Computed values

* ordered Sr0.5Ca0.5Cd2O3 (C2, #5): DFT (PBEsol) electron effective mass 0.22 electron masses
* Al1 As1 In2 P2 (Cm, #8): mBJ electron effective mass 0.14 electron masses
* Ba1 F1 Se2 Y1 (P4/mmm, #123): r²SCAN+D3(BJ) electron effective mass 0.34 electron masses
* Ba3 Ga2 O6 (I4/mmm, #139): DFT (PBEsol) electron effective mass 0.34 electron masses
* ordered ScSi0.5Ge0.5Se3 (R3, #146): LDA+SOC electron effective mass 1.06 electron masses
* Be1 Se1 Te2 Zn2 (P3m1, #156): DFT (PBEsol) electron effective mass 0.12 electron masses
* Au1 Ge1 Na1 Se2 (P2/c, #13): AM05 electron effective mass 0.37 electron masses
* Be1 Cd1 Hg2 S4 (Cm, #8): DFT (r2SCAN) electron effective mass 0.15 electron masses
* RbAgSc2S4 (P-6m2): WC electron effective mass 0.88 electron masses
* SrAu2SiS3Se (P1): DFT (PBEsol) electron effective mass 0.28 electron masses
* ordered K0.8Li0.2I (R-3m, #166): DFT (r2SCAN) electron effective mass 0.33 electron masses
* Al5P3As2 (Imm2): optB88-vdW (remark: doubtful) electron effective mass 0.33 electron masses
* S2 Se1 Sr2 (C2/m, #12): rMGGAC electron effective mass 0.42 electron masses
* Cl1 F3 Pd1 Rb2 (Amm2, #38): TASK (remark: doubtful) electron effective mass 3.48 electron masses
* ordered Sn0.5Si2.5N4 (Pm, #6): DFT (r2SCAN) electron effective mass 0.52 electron masses
* Lu1 O7 Sc1 Si2 (C2, #5): vdW-DF-C09 electron effective mass 1.98 electron masses
* Fe1 Ga1 La2 O6 (R-3, #148): DFT (LDA) (remark: not the ground state) electron effective mass 3.25 electron masses
* S5 Se1 Sn3 (R3, #146): HSE06+D3(BJ) electron effective mass 0.36 electron masses
* Ag1 In1 Se4 Zn2 (I-42m, #121): DFT (r2SCAN) electron effective mass 0.10 electron masses
* Be1 P2 Rb4 (R-3m, #166): DFT (r2SCAN) electron effective mass 0.32 electron masses
* Al1 As3 Ga1 In1 (Cm, #8): DFT (LDA) electron effective mass 0.04 electron masses
* Cl6 K2 Sn1 (P-3m1, #164): DFT (r2SCAN) electron effective mass 0.63 electron masses
* Hf1 S2 Se4 Zr2 (P3m1, #156): rVV10 electron effective mass 0.53 electron masses
* LuAuOSe (Cmme): DFT (PBEsol) (remark: doubtful) electron effective mass 0.88 electron masses
* Cd2 Hg1 Mg3 Se6 (P3m1, #156): DFT (PBEsol) electron effective mass 0.09 electron masses
* Li2CaSiSe4 (I-4): DFT (r2SCAN) electron effective mass 0.73 electron masses
* Bi1 Lu1 O4 (C2/c, #15): BEEF-vdW electron effective mass 0.25 electron masses
* ordered AlAs0.25Sb0.75 (I-42m, #121): DFT (r2SCAN) electron effective mass 0.25 electron masses
* Mg2TiGeO6 (C2/m): r²SCAN+D3(BJ)-ATM (remark: doubtful) electron effective mass 1.29 electron masses
* Al1 Cd1 Ga1 S2 Se1 Te1 (P1, #1): hybrid DFT (HSE06) electron effective mass 0.21 electron masses
* Ag1 Cu1 Si1 Te4 Zn1 (I-4, #82): HSE03+SOC electron effective mass 0.09 electron masses
* Ag2 Li1 O6 Sc3 (C2/m, #12): AM05 electron effective mass 0.67 electron masses